Q: What does HSE06-D3(BJ)//r2SCAN+rVV10 give for the reaction O-H* + Sb(NMe2)3 → O-Sb(NMe2)2* + HNMe2 (first ligand exchange) on α-cristobalite SiO2(101) with 4.9 single Si-OH groups per nm² (1.63 nm² slab cell) (remark: not checked against measurements)?
A: The adsorption energy before reaction (negative if bound) is -1.13 eV, the reaction energy (from the separated reactants to the separated products) is -1.25 eV, the reaction energy (from the separated reactants to the adsorbed products, before desorption) is -1.16 eV and the desorption energy of the gaseous product is -0.10 eV.

Q: What does rev-vdW-DF2//r2SCAN+rVV10 give for the reaction N-H* + MnCp2 → N-Mn(C5H5)* + CpH (first ligand exchange) on β-Si3N4(0001), surface coverage 6.0 NH2 nm⁻² and 6.0 NH nm⁻² (1.50 nm² slab cell) (remark: not checked against measurements; a bond of the adsorbed molecule has already changed)?
A: The adsorption energy before reaction (negative if bound) is -0.68 eV.

Q: What does r2SCAN+rVV10 give for the etch step SOCl2(g) → Cl (on 2 Hf) + SOCl (on 2 Hf and 1 O), with the surface's Hf-O parted (SOCl2 breaking its S-Cl bond) on adsorbate-free m-HfO2(001) (lateral cell area of 1.06 nm²) (remark: not checked against measurements; the surface is metastable, as it has a lower form)?
A: The adsorption energy before reaction (negative if bound) is -1.48 eV and the reaction energy (from the separated reactants to the product) is -3.38 eV.

Q: What does r2SCAN+rVV10 give for the ligand transfer F* + HCl → Cl* + HF, which hands Cl to a top Hf atom (originally bonded to 6 F) on HfF4(-111) (lateral cell area of 1.78 nm²) (remark: not checked against measurements)?
A: The adsorption energy before reaction (negative if bound) is -0.52 eV, the reaction energy (from the separated reactants to the separated products) is 0.22 eV, the reaction energy (from the separated reactants to the adsorbed products, before desorption) is -0.23 eV and the desorption energy of the gaseous product is 0.44 eV.

Q: What does rev-vdW-DF2//r2SCAN+rVV10 give for the reaction O-H* + InMe3 → O-InMe2* + CH4 (first ligand exchange) on Si0.5Ge0.5(100), each dimer Si-OH/Ge-H, with the orientation alternating between the two sides of the row (1.22 nm² slab cell) (remark: not checked against measurements; one random arrangement of the alloy)?
A: The adsorption energy before reaction (negative if bound) is -0.87 eV, the reaction energy (from the separated reactants to the separated products) is -1.52 eV, the reaction energy (from the separated reactants to the adsorbed products, before desorption) is -1.55 eV and the desorption energy of the gaseous product is 0.03 eV.

Task: estimate the rev-vdW-DF2//r2SCAN+rVV10 result for the reaction SbH3(g) → SbH2* + H* (dissociative adsorption) at the two atoms of one dimer (bare As and bare As) on clean GaAs(001)-c(4×4)β (the dimer is the middle one of its block, 1.28 nm² cell) (remark: not checked against measurements).
Answer: adsorption energy before reaction (negative if bound) -0.29 eV

Q: What does RPBE//r2SCAN+rVV10 give for the reaction Si3H8(g) → Si3H7* + H* (dissociative adsorption) at two bonded surface atoms (bare Ge and bare Ge) on otherwise H-covered Ge(110) (1.36 nm² cell) (remark: not checked against measurements)?
A: The adsorption energy before reaction (negative if bound) is 0.33 eV and the reaction energy (from the separated reactants to the product) is -0.69 eV.

Task: estimate the HSE06-D3(BJ)//r2SCAN+rVV10 with a ωB97M-V cluster correction result for the etch step (*Si)(*SiH)2Si• + SF4(g) → (*Si)(*SiH)2SiF + SF3(g) (the dangling bond taking F from SF4) on hydrogen-terminated silicon (110) with one Si-H bond per top-layer atom (periodic slab with a lateral area of 1.25 nm²) (remark: not checked against measurements).
Answer: adsorption energy before reaction (negative if bound) -0.19 eV

Q: What does HSE06-D3(BJ)//r2SCAN+rVV10 give for the reaction Al(CH3)3(g) → Al(CH3)2* + CH3* (dissociative adsorption; Al(CH3)2 goes to the N atom and CH3 to the In atom) at two bonded surface atoms (bare In and bare N) on clean InN(11-20) (1.40 nm² cell) (remark: not checked against measurements)?
A: The adsorption energy before reaction (negative if bound) is -2.97 eV and the reaction energy (from the separated reactants to the product) is -2.73 eV.

Q: What does RPBE//r2SCAN+rVV10 give for the reaction GaCl3(g) → GaCl2* + Cl* (dissociative adsorption; GaCl2 goes to the N rest atom and Cl to the Al adatom) at an adatom and the nearest rest atom (bare Al and bare N) on clean AlN(000-1)-2×2 with Al adatoms (1.00 nm² cell) (remark: not checked against measurements)?
A: The adsorption energy before reaction (negative if bound) is -3.90 eV.

Task: estimate the r2SCAN+rVV10 result for the etch step *Y + *OH + HCl(g) → *Y-Cl + H2O(g) (HCl turning OH into H2O; once the site has reacted with 1 HCl) on bare C-type (bixbyite) Y2O3(111) (periodic slab with a lateral area of 1.94 nm²) (remark: not checked against measurements).
Answer: adsorption energy before reaction (negative if bound) -0.35 eV, reaction energy (from the separated reactants to the separated products) -0.40 eV, reaction energy (from the separated reactants to the adsorbed products, before desorption) -1.04 eV and desorption energy of the gaseous product 0.64 eV

Q: What does HSE06-D3(BJ)//r2SCAN+rVV10 give for the reaction O-AlBr2* + H2O → O-AlBr(OH)* + HBr (co-reactant's ligand exchange; following O-H* + AlBr3 → O-AlBr2* + HBr; the grafted Al is bonded to one O and two OH of the surface) on hydroxylated α-Al2O3(0001) with 15.3 bridging OH/nm² (1.37 nm² slab cell) (remark: not checked against measurements)?
A: The adsorption energy before reaction (negative if bound) is -0.75 eV.